Calculated properties

r2SCAN run on amorphous InGaO_x (In/Ga = 1/2), O atom (bonded to 2 In and 1 Ga; 3.24 Å from the defect) at interstitial H (charge -1; as H on metal; nearest metals In at 1.8 Å, In at 2.0 Å, Ga at 2.7 Å, Ga at 2.9 Å and Ga at 3.0 Å) (remark: not checked against measurements; a learned potential made the glass; usually not the lowest form at this charge; without the cell's charged background, about 0.2 eV higher per unit of positive charge; with the core hole its sign may differ) finished: initial-state O 1s binding-energy shift (relative to its element's mean in the defect-free film) = -0.44 eV, initial-state O 1s binding-energy shift (relative to the same atom without the defect) = -0.25 eV
r2SCAN run on amorphous In-Ga-Zn oxide (In:Ga:Zn = 2:1:1), O atom (bonded to 2 In and 1 Ga; to 3 In and 1 Ga without the defect; 3.19 Å from the defect) at an O vacancy (charge 0; the missing O was bonded to 1 In, 2 Ga and 1 Zn; nearest metals Ga at 1.6 Å, Ga at 1.6 Å, In at 2.2 Å, Zn at 2.4 Å and In at 3.7 Å) (remark: not checked against measurements; a learned potential made the glass; with the core hole its sign may differ) finished: initial-state O 1s binding-energy shift (relative to its element's mean in the defect-free film) = 0.11 eV, initial-state O 1s binding-energy shift (relative to the same atom without the defect) = -0.04 eV
r2SCAN run on a-InGaZnO₄ (cooling rate 270 K/ps), O atom (bonded to 2 In and 2 Zn; 3.71 Å from the defect) at an O vacancy with one H 3.0 Å away (charge -1; as H on metal; the missing O was bonded to 1 In, 1 Ga and 1 Zn; the metals nearest to the vacant site are Zn at 1.6 Å, In at 2.0 Å, Ga at 2.5 Å, Zn at 3.1 Å and Zn at 3.5 Å) (remark: not checked against measurements; a learned potential made the glass; it may ionize in a larger cell; metals trap two of the electrons, and in HSE06 such forms are almost never as stable as charge +1; includes a lasting rearrangement of the glass; without the cell's charged background, about 0.2 eV higher per unit of positive charge; with the core hole its sign may differ) finished: initial-state O 1s binding-energy shift (relative to its element's mean in the defect-free film) = 0.51 eV, initial-state O 1s binding-energy shift (relative to the same atom without the defect) = 0.00 eV
r2SCAN run on a-InGaZnO (In:Ga:Zn = 10:1:1), O atom (bonded to 3 In; 2.62 Å from the defect) at an O vacancy (charge +2; the missing O was bonded to 2 In and 1 Zn; nearest metals Zn at 2.2 Å, In at 2.3 Å, In at 2.9 Å, Ga at 3.0 Å and In at 3.6 Å) (remark: not checked against measurements; a learned potential made the glass; without the cell's charged background, about 0.2 eV higher per unit of positive charge; with the core hole its sign may differ) finished: initial-state O 1s binding-energy shift (relative to its element's mean in the defect-free film) = -0.50 eV, initial-state O 1s binding-energy shift (relative to the same atom without the defect) = 0.27 eV
r2SCAN run on amorphous InZnO_x (In/Zn = 5/1), O atom (bonded to 4 In; to 3 In without the defect; 2.63 Å from the defect) at an O vacancy holding two H (charge 0; as two H on metals; the missing O was bonded to 3 In; nearest metals In at 2.0 Å, In at 2.1 Å, In at 2.2 Å, In at 3.3 Å and Zn at 3.3 Å) (remark: not checked against measurements; a learned potential made the glass; with the core hole its sign may differ) finished: initial-state O 1s binding-energy shift (relative to its element's mean in the defect-free film) = 0.19 eV, initial-state O 1s binding-energy shift (relative to the same atom without the defect) = -0.30 eV
r2SCAN run on amorphous InGaO_x (In/Ga = 2/1), O atom (of a hydroxyl; neighbours In at 2.17 Å (which has 6 O), In at 2.20 Å (6 O), In at 2.27 Å (6 O); H at 0.974 Å; 0.97 Å from the defect) at an O vacancy holding two H (charge +2; as one H on metal and a hydroxyl; the missing O was bonded to 1 In and 2 Ga; nearest metals Ga at 2.0 Å, Ga at 2.1 Å, In at 2.4 Å, In at 3.0 Å and Ga at 3.7 Å) (remark: not checked against measurements; a learned potential made the glass; without the cell's charged background, about 0.2 eV higher per unit of positive charge; with the core hole its sign may differ) finished: initial-state O 1s binding-energy shift (relative to its element's mean in the defect-free film) = 1.58 eV, initial-state O 1s binding-energy shift (relative to the same atom without the defect) = 2.16 eV
r2SCAN run on amorphous GaZnO_x (Ga/Zn = 1/1), O atom (bonded to 1 Ga and 2 Zn; 2.97 Å from the defect) at interstitial H (charge -1; as H on metal; nearest metals Zn at 1.6 Å, Zn at 1.7 Å, Ga at 3.2 Å, Ga at 3.2 Å and Ga at 3.5 Å) (remark: not checked against measurements; a learned potential made the glass; usually not the lowest form at this charge; includes a lasting rearrangement of the glass; without the cell's charged background, about 0.2 eV higher per unit of positive charge; with the core hole its sign may differ) finished: initial-state O 1s binding-energy shift (relative to its element's mean in the defect-free film) = -0.26 eV, initial-state O 1s binding-energy shift (relative to the same atom without the defect) = 0.06 eV
r2SCAN run on amorphous Ga2O3, O atom (bonded to 3 Ga; 2.73 Å from the defect) at an O vacancy holding one H (charge -1; as H on metal; the missing O was bonded to 3 Ga; nearest metals Ga at 2.0 Å, Ga at 2.0 Å, Ga at 2.6 Å, Ga at 2.7 Å and Ga at 3.0 Å) (remark: not checked against measurements; a learned potential made the glass; metals trap two of the electrons; without the cell's charged background, about 0.2 eV higher per unit of positive charge; with the core hole its sign may differ) finished: initial-state O 1s binding-energy shift (relative to its element's mean in the defect-free film) = -0.16 eV, initial-state O 1s binding-energy shift (relative to the same atom without the defect) = -0.44 eV
r2SCAN run on a-InGaZnO (In:Ga:Zn = 1:4:1), O atom (bonded to 2 Ga and 1 Zn; 3.07 Å from the defect) at interstitial H (charge -1; as a hydroxyl; nearest metals Zn at 2.3 Å, Ga at 2.3 Å, In at 2.5 Å, Ga at 2.8 Å and Ga at 3.0 Å) (remark: not checked against measurements; a learned potential made the glass; metals trap two of the electrons, and in HSE06 such forms are almost never as stable as charge +1; without the cell's charged background, about 0.2 eV higher per unit of positive charge; with the core hole its sign may differ) finished: initial-state O 1s binding-energy shift (relative to its element's mean in the defect-free film) = 0.02 eV, initial-state O 1s binding-energy shift (relative to the same atom without the defect) = -0.05 eV
r2SCAN run on a-InGaZnO (In:Ga:Zn = 4:1:1), O atom (bonded to 2 In and 1 Ga; 3.09 Å from the defect) at an O vacancy (charge +2; the missing O was bonded to 2 In and 1 Zn; nearest metals In at 2.3 Å, Zn at 2.4 Å, In at 2.6 Å, Zn at 2.9 Å and In at 3.1 Å) (remark: not checked against measurements; a learned potential made the glass; without the cell's charged background, about 0.2 eV higher per unit of positive charge; with the core hole its sign may differ) finished: initial-state O 1s binding-energy shift (relative to its element's mean in the defect-free film) = 0.20 eV, initial-state O 1s binding-energy shift (relative to the same atom without the defect) = 0.27 eV
r2SCAN run on amorphous InGaO_x (In/Ga = 3/1), O atom (bonded to 3 In and 1 Ga; 2.70 Å from the defect) at an O vacancy holding two H (charge +2; as one H on metal and a hydroxyl; the missing O was bonded to 3 In and 1 Ga; nearest metals Ga at 2.0 Å, In at 2.1 Å, In at 2.2 Å, In at 2.4 Å and In at 3.6 Å) (remark: not checked against measurements; a learned potential made the glass; without the cell's charged background, about 0.2 eV higher per unit of positive charge; with the core hole its sign may differ) finished: initial-state O 1s binding-energy shift (relative to its element's mean in the defect-free film) = 0.62 eV, initial-state O 1s binding-energy shift (relative to the same atom without the defect) = 0.14 eV
r2SCAN run on amorphous In-Zn oxide (In:Zn = 1:3), O atom (bonded to 2 In and 2 Zn; 3.16 Å from the defect) at an O vacancy (charge +2; the missing O was bonded to 3 In and 1 Zn; nearest metals In at 2.0 Å, Zn at 2.3 Å, In at 2.4 Å, In at 2.7 Å and In at 3.5 Å) (remark: not checked against measurements; a learned potential made the glass; includes a lasting rearrangement of the glass; without the cell's charged background, about 0.2 eV higher per unit of positive charge; with the core hole its sign may differ) finished: initial-state O 1s binding-energy shift (relative to its element's mean in the defect-free film) = -0.06 eV, initial-state O 1s binding-energy shift (relative to the same atom without the defect) = -0.01 eV